Simulation summary

TaHf2VC2 in Cm / DFT (PBE) / Hf-site bond length averaged over the 3 nearest neighbours: 2.279 Å